Mg2Hf2Ti (space group I4/mmm, No. 139), (110) facet, film 8.5 angstroms in thickness; r²SCAN; work function: 3.76 eV
Co4NiCu (space group P3m1, No. 156), (11-20) facet, film 3.7 angstroms in thickness; EAM (force field); γ_surf: 2.17 J m-2
Ti2Ta2Ru3Cu (space group R3m, No. 160), (11-20) facet, film 6.6 angstroms in thickness; PBEsol; γ_surf: 2.36 J m-2
MgMnPd6 (space group I4mm, No. 107), (100) facet, film 9.7 angstroms in thickness; PET-OMat-S (machine-learned potential); γ_surf: 1.45 J m-2
NbS (niobium monosulfide) (space group P-3m1, No. 164), Au incorporated on the Nb sublattice, on 1 of 18 sublattice sites; PET-OMat-S (machine-learned potential); ΔE_sub: 2.67 eV
Sc5Si3 (space group P63/mcm), Gd substituting for Sc (8-fold site), 1 in 20; PBEsol; ΔE_sub: 0.67 eV
BaMgO2 (space group P4/nmm, No. 129), (100) facet, film 7.8 angstroms in thickness; PBEsol+D3; valence band maximum below the vacuum level: 4.02 eV
Ga3Al2B10P15 (space group P1, No. 1), small pair separation; PBEsol; calculated width of the largest electronic gap close to EF: 0.574 eV; calculated occupied-unoccupied gap: 0.574 eV
ZrTiS2Se2 (space group P2/m); rev-vdW-DF2; average volume per atom: 22.0 Å^3/atom
Ti3SnO8 (space group Immm, No. 71); r2SCAN0 (remark: doubtful: it includes the strain energy of another functional's geometry); mixing energy relative to SnO2 and TiO2 in the P42/mnm structure: 25.69 meV atom⁻¹
Sb2Se2Te (space group R3m, No. 160), Pb incorporated on the Sb sublattice (next to 6 Se), on 1 of 14 sublattice sites; r2SCAN+D3(BJ); length of lattice vector a: 4.112 Å; cell length c: 29.69 Å; average distance from the dopant site to its 6 nearest neighbors: 3.043 Å; relative variation of the volume per atom: 0.393 %
La3SnO2 (space group I4/mmm, No. 139); r²SCAN; length of lattice vector a: 4.826 Å; cell length c: 12.24 Å
In3GaP2Sb2 (space group R3m, No. 160), (11-20) facet, film 8.6 angstroms in thickness; HSE06; calculated Eg: 1.62 eV
SrHf2N3 (space group C2/m, No. 12), Cl incorporated on the N sublattice (4-fold site), on 1 of 15 sublattice sites; PBEsol; ΔE_sub: 2.93 eV
MgScPt (space group Pnma, No. 62), (001) facet, film 16.5 angstroms in thickness; HSE06; work function: 3.30 eV
AlPS4 (aluminum thiophosphate) (space group C2/m, No. 12), nanosheet, 3-layer-thick film; HSE06+D3; electron affinity (EA): 3.59 eV
FePd5 (space group Cmmm, No. 65); MEAM (force field); average volume per atom: 14.4 Å^3/atom
LaYbH2O4 (space group Pm, No. 6); PBEsol (remark: doubtful); directionally averaged hole effective mass (harmonic mean): 2.067 m0
Mg6Ga5Al (space group Immm, No. 71), neutral Ga vacancy defect (site 1 of 3), 36-atom simulation cell; HSE12s; D(E) averaged from about 0.4 eV below to about 0.4 eV above EF: 0.320 states/eV per atom
Au4ZnGe (space group Fddd, No. 70), (100) facet, film 9.4 angstroms in thickness; optPBE-vdW (remark: doubtful); D(E) averaged from about 0.2 eV below to about 0.2 eV above EF: 0.301 states/eV per atom
MoRhCo2 (space group P3m1, No. 156), (11-20) facet, film 4.0 angstroms in thickness; PBEsol; γ_surf: 2.75 J m-2
TiIrCoGe (space group I-4m2), (100) surface, 9.6 Å film; HISS; calculated Eg: 0.00 eV
As14Be2Te19 (space group P1), far pair; LDA; calculated occupied-unoccupied gap: 0.000 eV
Mg4La5Al (space group P4/mmm, No. 123), (110) facet, film 8.2 angstroms in thickness; r²SCAN; γ_surf: 0.82 J m-2
RhPtNiAl3 (space group P4mm, No. 99); r²SCAN (remark: doubtful: it includes the strain energy of another functional's geometry); enthalpy of formation: -0.94 eV/atom
Pd4Pt4Si (space group Cm); vdW-DF-C09 (remark: doubtful: it includes the strain energy of another functional's geometry); mixing energy relative to Pd8Si and Pt8Si in the I4/mmm structure: -17.41 meV atom⁻¹
RbLaMo2O8 (space group P4/nnc, No. 126), neutral Mo vacancy defect, vs. pure elements, 24 atoms/cell; r²SCAN; formation energy E_f: 12.11 eV
LaRhSn3 (space group I4mm, No. 107); r²SCAN; D(E) averaged from about 0.2 eV below to about 0.2 eV above EF: 0.342 states/eV per atom
Pt2Sn (space group I4/mmm, No. 139); PBEsol; D(E) averaged from about 0.2 eV below to about 0.2 eV above EF: 0.352 states/eV per atom; ⟨vF⟩: 10.46 10⁵ m/s
ReFeP (space group Pnma, No. 62); PET-OMat-S (machine-learned potential); average volume per atom: 11.9 Å^3/atom
LiLuS2 (space group I41/amd), (001) surface, 8.1 Å film; HISS+SOC (remark: doubtful: it includes the strain energy of another functional's geometry); γ_surf: 0.59 J m-2
AgCuO2 (space group P2_1/c, No. 14), (001) facet, film 9.6 angstroms in thickness; PBEsol; γ_surf: 0.89 J m-2